| Crystal | Symmetry | Functional | Remark | E_mix (ref. BaAl₂O₄ and BaGa₂O₄, both P6322) [meV/atom] |
|---|---|---|---|---|
| Ba2Al3GaO8 | P3 | DFT-HSE06 | doubtful: the cell and its end members may not have kept one structure | 1.460 |